1. diamond cubic Si, Au substitutional, charge +1, spin 1, about Cs symmetry, nucleus: Au with 4 Si at 2.44 to 2.47 Å, part of the defect and with the most spin: PBEsol on HSE06 geometries (remark: transition-metal guests' couplings missed their lab check; the ground state is unsure; the orbital term is left out, and may be large) isotropic ¹⁹⁷Au hyperfine coupling a -14.9 MHz, axial ¹⁹⁷Au hyperfine coupling b (A∥ = a + 2b) -6.75 MHz